First-principles data

ZnSnSbAs (No. 9), Sn-on-Zn antisite (Sn_{Zn}), under the most favorable growth conditions for the defect / r²SCAN+rVV10 with HSE06 band edges (remark: further charges may be stable) / defect formation energy of the +2 charge state for EF at the valence band edge 0.45 eV / defect formation energy of the +1 charge state for EF at the valence band edge 0.95 eV / defect formation energy of the 0 charge state for EF at the valence band edge 1.46 eV
SrCa3O4 (Pm-3m), O vacancy, site 3d at 0.5 0 0 / r²SCAN with HSE06 band edges (remark: further charges may be stable) / (+/2+) double donor level above the valence band 2.10 eV / (+/2+) double donor level below the conduction band 2.92 eV / (0/+) donor level above the valence band 3.85 eV / donor ionization energy (0/+) 1.18 eV
InI2Br (No. 1) / r²SCAN+rVV10 / formation energy from the elements -0.7 eV/atom
kappa-aluminium oxide, C replacing O (C_{O}), Wyckoff position 4a (0.02, 0.82, 0.13) / r²SCAN with HSE06 band edges / (3+/4+) transition level above the valence band 1.73 eV / (3+/4+) transition level below the conduction band 5.27 eV / (2+/3+) triple donor level above the valence band 2.33 eV / (2+/3+) triple donor level below the conduction band 4.67 eV / (+/2+) double donor level above the valence band 2.40 eV / (+/2+) double donor level below the conduction band 4.60 eV
monoclinic HfO2 (P21/c), Ta on Hf's site / HSE06 / total magnetization for charge state q = +1 0 μ_B / total magnetization for charge state q = 0 1 μ_B / total magnetization for charge state q = -1 2 μ_B
AgInS0.5Te1.5 (No. 122), random-alloy phase / HSE06 / calculated band-gap energy 1.0 eV
Ba2CaAl2P4 (C2/m), Al vacancy, in the growth that favours it most / r²SCAN+rVV10 with HSE06 band edges / defect formation energy of the +1 charge state for EF at the valence band edge 1.46 eV / defect formation energy of the 0 charge state for EF at the valence band edge 1.85 eV / defect formation energy of the -1 charge state for EF at the valence band edge 1.96 eV / defect formation energy of the -2 charge state for EF at the valence band edge 3.11 eV / defect formation energy of the -3 charge state for EF at the valence band edge 4.27 eV
Au2HfIn (Fm-3m), (111) surface, ending in In over Au / r2SCAN / workfunction 4.4 eV
Ba3Al2P4 (No. 62), (001) slab, P termination above 2 Al, from the bulk band edges / r²SCAN+rVV10 / electron affinity χ 3.5 eV
orthorhombic BaF2 (Pnma), interstitial H / HSE06 / (-/+) transition level above the valence band 5.97 eV / (-/+) transition level below the conduction band 3.15 eV
La4PdAu3 (No. 25), (010) slab, La2PdAu termination above La2Au2 / r2SCAN / workfunction 3.0 eV
Cu2GaAlTe4 (No. 121), (101) slab, half a layer of Ga termination above Te, from the bulk band edges / HSE06 / electron affinity χ 4.3 eV